Computed values

Q: What does TASK give for a Si vacancy near the Si3N4/Si(001) interface (Si side of interface 2, 9.3 Å in, site bound to 4 Si) (remark: one site in one model; a nearby site is lower; a lower state of another sort isn't counted; the same calculation in HSE06 missed its lab check)?
A: The effective correlation energy U (charge +1) is 0.03 eV.

Q: What does r2SCAN give for N on O's site in amorphous In-Ga-Zn oxide (In:Ga:Zn = 3:2:1) (at an O site originally bonded to Ga at 1.82 Å, Zn at 1.88 Å, In at 2.14 Å) (remark: a learned potential made the glass; not checked against measurements, and a related check on crystals missed; a single hole may be bound too weakly; one site in one model)?
A: The effective correlation energy U is -0.01 eV.

Task: estimate the TASK result for interstitial O near the interface of amorphous Al2O3 on amorphous InGaZnO4 (5.3 Å into the amorphous InGaZnO4 from interface 2, bonded to 1 Ga + 1 O + 1 Zn at charge +2, bonded to 1 Ga + 2 In at charge -2) (remark: one site in one model; the defect moves or rebonds away from this site; its depth differs with its charge; the same calculation in HSE06 missed its lab check).
Answer: effective correlation energy U (charge +1) 0.79 eV

Q: What does DD-PBE0 give for N on O's site in amorphous In-Ga-Zn oxide (In:Ga:Zn = 2:2:1) (mean over sites) (remark: a learned potential made the glass; not checked against measurements, and a related check on crystals missed; a single hole may be bound too weakly)?
A: The effective correlation energy U is 0.25 eV.

Task: estimate the TASK result for interstitial H near the interface of amorphous Al2O3 on β-Ga2O3(-201) (on the a-Al2O3 side, 1.2 Å from interface 2, bonds: 1 O at charge +1, 1 Ga at charge -1) (remark: one site in one model; the same calculation in HSE06 missed its lab check).
Answer: effective correlation energy U (charge 0) -3.95 eV

Task: estimate the HISS result for N on O's site in amorphous In-Ga-Zn oxide (In:Ga:Zn = 2:3:1) (at an O site originally bonded to Ga at 1.98 Å, In at 2.14 Å, In at 2.20 Å, In at 2.28 Å) (remark: a learned potential made the glass; not checked against measurements, and a related check on crystals missed; a single hole may be bound too weakly; one site in one model).
Answer: effective correlation energy U -1.20 eV

Q: What does TASK give for O vacancy in the vicinity of the a-InGa3Zn2O8/a-HfO2 interface (2.5 Å from interface 1 in a-InGa3Zn2O8, coordinated by 2 Ga and 1 In) (remark: one site in one model; includes a wider rearrangement of the stack; not converged with the cell's size; a lower structure may be missing; the same calculation in HSE06 missed its lab check)?
A: The effective correlation energy U (charge +1) is -0.69 eV.

Task: estimate the r2SCAN result for the molecular O2 interstitial defect in amorphous InGaO (In/Ga = 2/1) (in the configuration beside a void that for defect charge 0 is triplet-state O2, one oxygen atom having a 2.62 Å bond to indium and the other no bond to a metal) (remark: a learned potential made the glass; not checked against measurements, and a related check on crystals missed; one site in one model).
Answer: effective correlation energy U 0.32 eV

Task: estimate the r2SCAN result for interstitial H near the SiO2/4H-SiC interfaces on both polar faces (0.3 Å into the amorphous SiO2 from interface 2, the C face, (000-1), of 4H-SiC against SiO2, bonded to 1 C + 1 Si at charge +1, bonded to 1 Si at charge -1) (remark: one site in one model; not converged with the cell's size; its depth differs with its charge; the same calculation in HSE06 missed its lab check).
Answer: effective correlation energy U (charge 0) 0.54 eV

Task: estimate the DD-PBE0 result for interstitial molecular O2 in amorphous In-Ga-Zn-O with In:Ga:Zn of 1:4:1 (at a site beside a void where it rests at charge 0 as a triplet O2 molecule, with O bonded to Zn at 2.37 Å, and O bonded to Zn at 2.50 Å) (remark: a learned potential made the glass; not checked against measurements, and a related check on crystals missed; one site in one model).
Answer: effective correlation energy U 0.71 eV

Q: What does HSE06 (relaxed in HSE06) give for O at an interstitial site in low-density amorphous InGaZnO4, ρ = 4.75 g cm⁻³ (site forming a peroxide in charge state 0, one O bonded to Ga (1.91 Å) and Zn (2.03 Å), the other to Ga (1.89 Å) and Zn (2.20 Å)) (remark: a learned potential made the glass; not checked against measurements, and a related check on crystals missed; one site in one model; a lower form of another sort isn't counted)?
A: The effective correlation energy U is -0.91 eV.

Task: estimate the TASK result for an O dangling bond backed by one Al near the amorphous Al2O3/monolayer WSe2 interface (1.0 Å into the a-Al2O3 from interface 2) (remark: one site in one model; a nearby site is lower; a lower state of another sort isn't counted; the defect moves or rebonds away from this site; not converged with the cell's size; the same calculation in HSE06 missed its lab check).
Answer: effective correlation energy U (charge 0) -1.12 eV

Q: What does DD-PBE0 give for O interstitial in amorphous In-Ga-O (In:Ga = 1:5) (peroxo species when q = 0, r(O–Ga) = 1.97, 2.01 Å and, for the partner atom, r(O′–Ga) = 1.92, 2.02 Å) (remark: a learned potential made the glass; not checked against measurements, and a related check on crystals missed; a single hole may be bound too weakly; one site in one model)?
A: The effective correlation energy U is -1.51 eV.

Task: estimate the DD-PBE0 result for O_i in a-In-Ga-Zn-O (In:Ga:Zn = 1:3:6) (at a site where it rests at charge 0 as a peroxide ion, with O bonded to Ga at 1.95 Å, Zn at 2.00 Å, Zn at 2.23 Å, and O bonded to In at 2.31 Å, In at 2.36 Å) (remark: a learned potential made the glass; not checked against measurements, and a related check on crystals missed; a single hole may be bound too weakly; one site in one model; includes a lasting rearrangement of the glass).
Answer: effective correlation energy U -0.88 eV

Q: What does HISS give for an interface-adjacent H interstitial in the Al2O3/Al0.25Ga0.75N(0001) heterostructure (5.0 Å inside the amorphous Al2O3 from interface 1, where it meets the Ga face (0001) of Al0.25Ga0.75N, charge +1 geometry bonded to 1 O, charge -1 geometry bonded to 2 Al) (remark: one site in one model; the H stays a proton, with its electrons on the stack's own atoms; its depth differs with its charge; the same calculation in HSE06 missed its lab check)?
A: The effective correlation energy U (charge 0) is -3.49 eV.

Task: estimate the HSE06 (relaxed in HSE06) result for interstitial molecular O2 in amorphous In-Ga-Zn-O with In:Ga:Zn of 3:1:1 (mean over near-void sites) (remark: a learned potential made the glass; not checked against measurements, and a related check on crystals missed).
Answer: effective correlation energy U 0.25 eV

Q: What does HISS give for self-trapped holes (a peroxide at charge +2) in amorphous In-Zn oxide (In:Zn = 1:2) (on atoms within a few Å of an O site at the top of the valence band, originally bonded to Zn at 1.91 Å, Zn at 2.00 Å, In at 2.11 Å, Zn at 2.40 Å) (remark: a learned potential made the glass; not checked against measurements, and a related check on crystals missed; a single hole may be bound too weakly; one site in one model)?
A: The effective correlation energy U is -0.60 eV.

Q: What does HISS give for the molecular O2 interstitial defect in amorphous GaZnO (Ga/Zn = 5/1) (at a void-edge site hosting molecular O2 (S = 1) at q = 0, neither O coordinated to a metal) (remark: a learned potential made the glass; not checked against measurements, and a related check on crystals missed; one site in one model)?
A: The effective correlation energy U is 0.44 eV.

Task: estimate the HSE06 result for O interstitial in amorphous In-Zn-O (In:Zn = 5:1) (at a site where it rests at charge 0 as a peroxide ion, with O bonded to In at 2.19 Å, In at 2.26 Å, In at 2.37 Å, and O bonded to In at 2.18 Å, Zn at 2.20 Å, In at 2.23 Å) (remark: a learned potential made the glass; not checked against measurements, and a related check on crystals missed; a single hole may be bound too weakly; one site in one model; a lower form of another sort isn't counted).
Answer: effective correlation energy U -0.84 eV

Task: estimate the HISS result for a single oxygen vacancy near the interface between (100)-oriented orthorhombic Hf0.5Zr0.5O2 and the amorphous SiO2 beneath it (interface 2 + 1.8 Å into o-Hf0.5Zr0.5O2, 1 hafnium + 2 zirconium neighbours) (remark: one site in one model; not converged with the cell's size; the same calculation in HSE06 missed its lab check).
Answer: effective correlation energy U (charge +1) 0.26 eV

Q: What does HSE06 give for a Ga dangling bond (backed by three N) near the interface of SiO2 on GaN(1-100) (0.6 Å into the GaN from interface 1) (remark: one site in one model; this method failed its lab check on Si and SiC)?
A: The effective correlation energy U (charge 0) is 0.89 eV.

Task: estimate the HISS result for an N dangling bond (backed by two Si) near the interface of SiO2 on Si3N4 (model 2) (5.1 Å into the a-Si3N4 from interface 1) (remark: one site in one model; the same calculation in HSE06 missed its lab check).
Answer: effective correlation energy U (charge 0) 1.01 eV

Task: estimate the r2SCAN result for the molecular O2 interstitial defect in amorphous InGaO (In/Ga = 3/1) (at a site beside a void where it rests at charge 0 as a triplet O2 molecule, with O bonded to In at 2.57 Å, and O bonded to In at 2.47 Å) (remark: a learned potential made the glass; not checked against measurements, and a related check on crystals missed; one site in one model).
Answer: effective correlation energy U 0.08 eV

Q: What does HISS give for V_O near the SiO2/Si0.75Ge0.25(001) interface, Si0.75Ge0.25 strained to Si (4.5 Å from interface 2 in a-SiO2, coordinated by 2 Si) (remark: one site in one model; not converged with the cell's size; the same calculation in HSE06 missed its lab check)?
A: The effective correlation energy U (charge +1) is -1.87 eV.